| crystal | space group | case | functional | remark | result |
|---|---|---|---|---|---|
| w-aluminum nitride | - | substitutional Bi on the Al site, neutral point defects, number density 1·10²⁰ cm⁻³ | PBEsol (partly with r2SCAN force constants) + T-matrix and Boltzmann transport | the same calculation in r2SCAN missed its lab check | lattice thermal conductivity at 300 K (perpendicular to c) 88.1 W/(m K); lattice thermal conductivity at 300 K (along c) 91.8 W/(m K) |
| non-polar orthorhombic (Pbcn) HfO2 with Si on 6.25% of the cation sites | - | stress-free, one quasi-random Hf30Si2O64 cell | DFT-r2SCAN | not checked against measurements | shortest edge of the pseudocubic cell 4.868 Å; middle edge of the pseudocubic cell 5.162 Å; longest edge of the pseudocubic cell 5.670 Å |
| HNMe2 adsorbed on amorphous Al2O3 with 7.2 OH per nm² | - | undissociated, 0.90 molecules/nm² | r2SCAN+rVV10 | not checked against measurements; one small patch, and a learned potential made the glass; the surface is metastable, as it has a lower form | adsorption energy (negative if bound) -1.51 eV |
| amorphous RuO₂ film on Ru(0001) bearing 3.8 OH/nm² (model of the native oxide on Ru) | - | reaction MoCl5 → MoCl4* + Cl* at a full inhibitor layer of (dimethylamino)trimethylsilane (bound by SiMe3(NMe2) + H* → SiC3H9* + C2H7N; 2.5 per nm²), less one molecule per cell,, 1.57 nm² supercell, gas pressure 10 Pa | transition-state theory on r2SCAN+rVV10 | not checked against measurements; one patch of a glass that a learned potential made; the product can fall back, so it assumes a further step that takes 1 s; with estimated vibrations | log10 of the net rate per site in s⁻¹, ignoring competing reactions (250 °C) -1.2; log10 of the net rate per site in s⁻¹, ignoring competing reactions (400 °C) -4.1; log10 of the net rate per site in s⁻¹, ignoring competing reactions (550 °C) -6.0 |
| HF-induced Si-Br cleavage in Si(SiH₃)₃-Br (halogen-etched Si cluster model, aqueous) | - | 1 M etchant, 3 more waters treated explicitly, associative channel | B3LYP-D4/C-PCM | this method missed its lab check; rough, as its top isn't a saddle | Gibbs energy rise at 25 °C (between the two points that set ωB97M-V's barrier) 31.4 kJ/mol |
| WRh₃ | P6₃/mmc, no. 194 | relaxed using the r2SCAN functional | PBEsol + Boltzmann transport with a constant mean free path | not checked against measurements | transverse orbital magnetoresistance Δρ/ρ (averaged over three axes, with field times mean free path at 100 T nm) 1.3 %; transverse orbital magnetoresistance Δρ/ρ (averaged over three axes, with field times mean free path at 1000 T nm) 38 %; longitudinal orbital magnetoresistance Δρ/ρ (averaged over three axes, with field times mean free path at 100 T nm) 0.38 %; longitudinal orbital magnetoresistance Δρ/ρ (averaged over three axes, with field times mean free path at 1000 T nm) 7.6 % |
| methyl-functionalized amorphous SiO₂ (model of SiOCH) with 2.8 Si-CH₃/nm² and 1.4 OH/nm² | - | reaction [C2H3O2]* + Ru(EtCp)(NC4H4) → EtCp* + [C2H3O2]Ru(NC4H4) (Ru(EtCp)(NC4H4) = (ethylcyclopentadienyl)(pyrrolyl)ruthenium) at a full inhibitor layer of acetic acid (bound by AcOH + OH* → C2H3O2* + H2O; 0.7 per nm²), cell footprint 1.45 nm² | ωB97M-V//r2SCAN+rVV10 | not checked against measurements; one patch of a glass that a learned potential made; the by-product is still bonded; the slab may have a lower form | reaction energy (from the separated reactants to an intermediate that still holds the by-product) 2.29 eV |
| β-Si₃N₄(0001) with 6.0 surface NH₂ and 6.0 surface NH species per square nanometre | - | reaction N-H* + GaEt3 → N-GaEt2* + C2H6 (first ligand exchange), cell cross-section 1.50 nm² parallel to the surface | ωB97M-V//r2SCAN+rVV10 | r2SCAN+rVV10 missed its lab check on barriers | activation barrier (from the adsorbed state) 1.57 eV; transition-state energy (relative to the separated reactants) 0.34 eV; reverse barrier (from the adsorbed products) 1.59 eV; overall barrier (largest rise from any state to a later one, desorption included) 1.57 eV |
| a-Ta₂O₅ with a surface OH coverage of 4.7 per nm² | - | reaction Mo(cht)(CO)3 → Mo(cht)(CO)2* + CO (Mo(cht)(CO)3 = tricarbonyl(cycloheptatriene)molybdenum), cell footprint 1.27 nm² | optB88-vdW//r2SCAN+rVV10 | r2SCAN+rVV10 missed its lab check on barriers; one patch of a glass that a learned potential made; other bonds change too; the slab has a lower form | activation barrier (from the adsorbed state) 1.60 eV; transition-state energy (relative to the separated reactants) 0.06 eV |
| the gas-phase dissociative ionization e⁻ + BMe(AsH3) → B(AsH3) + CH3⁺ + 2 e⁻ | - | - | r2SCAN-D4//ωB97X-D3(BJ) | not checked against measurements; a ground state's spin is unsure | thermochemical threshold energy at 0 K 13.57 eV |
| O₂* dissociation to 2 O* on the Ir(111) surface covered with 1.9 EtCp per nm² | - | 1.61 nm² of surface per periodic cell | rev-vdW-DF2 | this method missed its lab check on clean surfaces' barriers | activation barrier from the adsorbed reactant 0.10 eV; reverse activation barrier from the separately adsorbed products 2.42 eV |
| gaseous N,N'-diisopropylformamidine (HiPr-fmd) | - | N atom (bonded to 2 C), isolated gas-phase molecule | r2SCAN on r2SCAN+rVV10 geometries | - | Bader charge of N (ground state) -1.29 e; Bader charge of N (with the core hole, counting its charge) -1.16 e |
| low-density a-InGaZnO₄ model with ρ = 5.53 g·cm⁻³ | - | O atom (bonded to 4 In; 3.52 Å from the defect) at interstitial H (charge +1; as a hydroxyl; nearest metals Zn at 2.6 Å, In at 2.7 Å, In at 2.8 Å, Ga at 3.2 Å and Ga at 3.2 Å) | DFT-r2SCAN | not checked against measurements; a learned potential made the glass; includes a lasting rearrangement of the glass; without the cell's charged background, about 0.2 eV higher per unit of positive charge; with the core hole its sign may differ | initial-state O 1s binding-energy shift (relative to its element's mean in the defect-free film) -0.20 eV; initial-state O 1s binding-energy shift (relative to the same atom without the defect) 0.26 eV |
| amorphous In₂O₃ | - | In atom (bonded to 5 O; to 6 O without the defect; 2.06 Å from the defect) at an O vacancy (charge +2; the missing O was bonded to 3 In; nearest metals In at 2.1 Å, In at 2.1 Å, In at 2.3 Å, In at 3.5 Å and In at 3.6 Å) | LAK on r2SCAN geometries | such values missed their lab check, which had only other elements; a learned potential made the glass; includes a lasting rearrangement of the glass | quadrupole coupling C_Q of ¹¹⁵In 219 MHz |
| gas-phase conversion of MoCl₅ to Mo(NH₂NH)Cl₄ via protonolysis by N₂H₄ with release of HCl | - | - | ωB97X-D3(BJ) | - | reaction entropy at 298 K and 1 bar -24.3 J/(mol K); zero-point contribution to the reaction enthalpy -9.1 kJ/mol |
| Ge(110), with one H on each top Ge atom | - | etch step (*Ge)(*GeH)2GeH + HCl(g) → (*Ge)(*GeH)GeHCl + *GeH2 (HCl breaking the Ge-Ge chain bond), 1.36 nm² cell | r2SCAN+rVV10 | not checked against measurements | adsorption energy before reaction (negative if bound) -0.15 eV; reaction energy (from the separated reactants to the product) 0.40 eV |
| gas-phase dissociative electron attachment e⁻ + GeMe3(CH2Ph) → GeMe2(CH2Ph) + CH3⁻ | - | - | ωB97M-V//ωB97X-D3(BJ) | not checked against measurements | thermochemical threshold energy at 0 K 3.37 eV |
| SiHCl₂ adsorbed on the SiCl-precovered Si-terminated CoSi₂(111) surface (5.4 SiCl/nm²) | - | 1.12 nm² of surface per periodic cell | RPBE//rev-vdW-DF2 | the same calculation in rev-vdW-DF2 missed its lab check on clean surfaces | formation energy (against HCl(g), SiH4(g) and H2(g)) -0.98 eV; change in adsorption energy from the clean surface (positive if weaker) 0.75 eV |
| unsupported 6-cation-layer Hf₀.₅Zr₀.₅O₂ (101) slab cleaved from the tetragonal P42/nmc phase | - | indexed on a 3.6 × 3.6 × 5.2 Å cell, Hf and Zr in alternate planes, bare, doped with 1 Si for Hf per 45 Å² cell, dopants in the outermost cation layer | r2SCAN+rVV10 | not checked against measurements; the doped film is only metastable; the k-mesh can miss a band edge | ionisation energy (face near the dopants) 7.45 eV; ionisation energy (far face) 6.59 eV; electron affinity (face near the dopants) 3.68 eV; electron affinity (far face) 2.82 eV; theoretical band gap (counting any surface states) 3.8 eV |
| dissociative attachment of a free electron to TaOF₂ (gas phase, products TaF₂⁻ and O) | - | - | ωB97M-V//ωB97X-D3(BJ) | not checked against measurements; a ground state's spin is unsure | thermochemical threshold energy at 0 K 6.42 eV |
| gas-phase ligand exchange Rh(hfac)(CO)2 + AlH3 → RhH(CO)2 + AlH2(hfac) | - | hfac: hexafluoroacetylacetonate | transition-state theory with Eckart tunneling on PBE0-D3(BJ)//ωB97X-D3(BJ) | not checked against measurements; in ωB97M-V at 300 °C it's limited by collisions, so only an upper bound; overstated, as the saddle lies below the reactants; the pair may be trapped as a complex | log10 of the rate constant in cm³ molecule⁻¹ s⁻¹ (100 °C, high-pressure limit) -9.4; log10 of the rate constant in cm³ molecule⁻¹ s⁻¹ (200 °C, high-pressure limit) -9.3; log10 of the rate constant in cm³ molecule⁻¹ s⁻¹ (300 °C, high-pressure limit) -9.3; log10 of the rate constant in cm³ molecule⁻¹ s⁻¹ (400 °C, high-pressure limit) -9.2 |
| amorphous Ga₂O₃ | - | Ga atom (bonded to 6 O; to 5 O without the defect; 3.86 Å from the defect) at an O vacancy holding two H (charge 0; as two H on metals; the missing O was bonded to 3 Ga; nearest metals Ga at 1.7 Å, Ga at 1.9 Å, Ga at 2.1 Å, Ga at 2.9 Å and Ga at 3.2 Å) | HSE06 on r2SCAN geometries | such values missed their lab check; a learned potential made the glass | quadrupole coupling C_Q of ⁷¹Ga 30.0 MHz |
| Ta | Im3̄m, no. 229 | [11̄1] step on the (110) surface, unreconstructed, monatomic step, from vicinal (4 3 1̄), terrace width 9.4 Å | DFT-PBEsol | - | lowering of the step energy by relaxation (per period) 147 meV; number of missing neighbours per period (within 3.41 Å, beyond the terraces') 2; step period 2.84 Å; step height 2.32 Å |
| amorphous indium gallium zinc oxide with an atomic ratio of In:Ga:Zn = 2:3:1 | - | In atom (bonded to 5 O; to 4 O without the defect; 2.53 Å from the defect) at interstitial H (charge -1; as a hydroxyl; nearest metals Zn at 2.4 Å, In at 2.5 Å, In at 2.5 Å, In at 2.6 Å and In at 2.9 Å) | DFT-r2SCAN | such values missed their lab check, which had only other elements; a learned potential made the glass; metals trap two of the electrons, and in HSE06 such forms are almost never as stable as charge +1; includes a lasting rearrangement of the glass | quadrupole coupling C_Q of ¹¹⁵In 252 MHz; field-gradient asymmetry η 0.54 |
| Si(111), with one F on each top Si atom | - | - | HSE06//r2SCAN+rVV10 | an idealized termination; a thin slab's edges, which may be those of its other face | valence band maximum relative to the vacuum level -7.06 eV; conduction band minimum relative to the vacuum level -5.48 eV |
| single gas-phase pair of neutral C and Cs atoms | - | state: lowest found, energy reference: free atoms | scalar-relativistic PBE0 | not checked against measurements | interaction energy (0.45 Å apart) 945.2 eV; interaction energy (0.5 Å apart) 705.9 eV; interaction energy (0.6 Å apart) 407.7 eV; interaction energy (0.7 Å apart) 249.5 eV; interaction energy (0.8 Å apart) 160.7 eV; interaction energy (0.9 Å apart) 106.2 eV |
| clean TiN(100) | - | reaction MoO2Cl2 → MoO2Cl* + Cl* at a full inhibitor layer of hexafluoroacetylacetone (enol) (bound by Hhfac → C5HO2F6* + ½ H2; 2.8 per nm²), cell footprint 1.78 nm² | optB88-vdW//r2SCAN+rVV10 | not checked against measurements | reaction energy (from the separated reactants to the adsorbed products) 0.33 eV |
| insertion reaction Al(CH₃)₃ + SiH₂ → Al(SiH₂CH₃)(CH₃)₂ in the gas phase | - | - | collision theory for hard spheres 5 Å across | not checked against measurements; no saddle was found, and the real rate may be far lower; may be far slower at low pressure | log10 of an upper bound on the rate constant in cm³ molecule⁻¹ s⁻¹ (100 °C, high-pressure limit) -9.3; log10 of an upper bound on the rate constant in cm³ molecule⁻¹ s⁻¹ (200 °C, high-pressure limit) -9.3; log10 of an upper bound on the rate constant in cm³ molecule⁻¹ s⁻¹ (300 °C, high-pressure limit) -9.2; log10 of an upper bound on the rate constant in cm³ molecule⁻¹ s⁻¹ (400 °C, high-pressure limit) -9.2 |
| inward migration of N at the RuAl(100) surface with Al termination | - | 9.8 at./nm² of adsorbed N (7 per simulation cell), surface-to-subsurface migration of the weakest-bound atom between its most stable sites, final depth up to 2.15 Å, others as surface spectators | RPBE on rescaled rev-vdW-DF2 geometries | not checked against measurements | overall barrier (without zero-point energy) 3.14 eV |
| Sn-alloyed CaTiO₃ perovskite with 6 Sn on the Ti sublattice per 8 formula units | - | one SQS supercell relaxed to zero stress, P21 symmetry, pseudocubic a ≤ b ≤ c | DFT-PBEsol | the same calculation in r2SCAN+rVV10 missed its lab check | soft-mode frequency along a 195 cm-1; soft-mode frequency along b 115 cm-1; soft-mode frequency along c 201 cm-1; soft-mode share of the ionic permittivity along a 0.12; soft-mode share of the ionic permittivity along b 0.20; soft-mode share of the ionic permittivity along c 0.16 |
| the reactant complex of the gas-phase protolysis Ir(acac)3 + HCl → Ir(acac)2Cl + Hacac | - | singlet; Hacac: acetylacetone (enol), acac: acetylacetonate | ωB97X-D3(BJ) | - | H-O distance (bond that the reaction forms) 1.78 Å; H-O Mayer bond order (bond that the reaction forms) 0.04 |
| gas-phase reaction [Pb(OiPr)2]2 → 2 Pb(OiPr)2 | - | - | a collision-limit estimate on ωB97M-V//PBE0-D3(BJ) | not checked against measurements | log10 of an upper bound on the high-pressure rate constant in s⁻¹ (200 °C) 0.8; log10 of an upper bound on the high-pressure rate constant in s⁻¹ (300 °C) 4.4; log10 of an upper bound on the high-pressure rate constant in s⁻¹ (400 °C) 6.9 |